Crystal  Space group  System  measured  Functional  Result
Pt3W  C2/m  (001) slab  -  r2SCAN  γ_surf 1.38 J/m²
thallium bismuth ditelluride  R-3m  -  -  r²SCAN+rVV10  net magnetic moment μ 0.00 Bohr magnetons per atom
layered lithium chromite  R-3m  -  bulk modulus 161 GPa  r²SCAN+U  incompressibility 139 GPa
In4TiO8  R3  -  -  HSE06  calculated Eg (direct) 3.50 eV; calculated band gap including spin-orbit coupling 3.42 eV
GaHf6N3  P21/m  neutral N vacancy, N-rich  -  r2SCAN  formation energy 3.95 eV
CoCuGa2  P4/mmm  -  -  r2SCAN  volume per atom 12.4 Å3/atom
CuLaSb2  I4/mmm  (114) slab  -  r2SCAN  WF 4.14 eV
ClEu6F13  P2_1/c  -  -  r2SCAN  formation enthalpy -4.12 eV per atom